Q: What does r2SCAN give for substitutional Cl (on Si) at the (101) twin interface in Strukturbericht C54 TiSi₂ (1.24 solute atoms per nm², axes named a < b < c) (remark: not checked against measurements; the solute's site lies off the boundary plane)?
A: The ΔE_seg, most stable site, referenced to the like site in bulk TiSi₂ (negative for binding) is 0.05 eV.